Calculated properties

We ran r2SCAN+U on Sm2Mo2O7 (I41/a) and found that its bulk over shear modulus is 2.18, its longitudinal sound speed is 6.65 km/s, its transverse sound speed is 3.55 km/s, its mean sound speed is 3.96 km/s, its Debye temperature is 503 K and its minimum lattice thermal conductivity is 1.4 W/(m K).
When ErAu2In (Fm-3m) is calculated with r²SCAN (remark: metallic, and in good metals electrons carry most of the heat), the bulk over shear modulus is 4.38, the longitudinal sound speed is 3.19 km/s, the transverse sound speed is 1.34 km/s, the mean sound speed is 1.51 km/s, the Debye temperature is 164 K and the minimum lattice thermal conductivity is 0.44 W/(m K).
When LaAg2Sn (Fm-3m) is calculated with r²SCAN (remark: metallic, and in good metals electrons carry most of the heat), the bulk over shear modulus is 3.84, the longitudinal sound speed is 3.43 km/s, the transverse sound speed is 1.51 km/s, the mean sound speed is 1.70 km/s, the Debye temperature is 177 K and the minimum lattice thermal conductivity is 0.44 W/(m K).
We ran r2SCAN+rVV10 on RbCaBiBr6 (P312) and found that its bulk over shear modulus is 3.00, its longitudinal sound speed is 2.26 km/s, its transverse sound speed is 1.09 km/s, its mean sound speed is 1.22 km/s, its Debye temperature is 108 K and its minimum lattice thermal conductivity is 0.22 W/(m K).